DFT results

* MgNiSi (space group Pnma), (010) surface, 9.9 Å film: HSE12s theoretical band-gap energy 0.00 eV
* monoclinic S7 Se1 Ta3 W1 (space group Cm): HSE03 D(E) averaged from about 0.4 eV below to about 0.4 eV above E$_F$ 0.446 states/eV per atom
* monoclinic Ba6 F2 N1 O3 (space group C2/m), point defect La$_{\mathrm{Ba}}$ (site 2 of 2), on 1 of 18 sublattice sites: r2SCAN+SOC D(E) averaged from about 0.4 eV below to about 0.4 eV above E$_F$ 0.231 states/eV per atom
* tetragonal Ba$_2$CaAu intermetallic (space group P4/mmm), point defect Cu$_{\mathrm{Au}}$, on 1 of 8 sublattice sites: optB88-vdW energy of substitution 1.49 eV
* monoclinic RuOsTe$_4$ (ruthenium osmium telluride) (space group P2/m), (110) surface, 12.8 Å thick: PET-OMAD-S (machine-learned potential) γ$_{surf}$ 0.90 J/m2
* cubic CeSb (cerium antimonide) (space group Fm$\bar{3}$m), (001) surface, 12.5 Å thick: DFT-r2SCAN workfunction 3.87 eV
* tetragonal MgZn$_2$Se$_3$ (magnesium zinc selenide) (space group I$\bar{4}$m2), (100) surface, 6.1 Å thick: r2SCAN+D3(BJ) γ$_{surf}$ 0.62 J/m2
* rhombohedral Zr$_2$InC (zirconium indium carbide) (space group R$\bar{3}$m), neutral point defect Zr$_{\mathrm{In}}$, 52 atoms/cell: DFT-PBEsol D(E) averaged from about 0.4 eV below to about 0.4 eV above E$_F$ 0.446 states/eV per atom